With r²SCAN, we obtain for W solute at the fcc Ir Σ5 (001) twist boundary (substituting for Ir, 2.71 solute atoms per nm²) a smallest distance between an tungsten atom and any iridium atom of 2.63 Å, a Bader charge of the W solute of 1.38 e and a solute-induced expansion normal to the boundary (relative to the clean boundary) of 0.00 Å.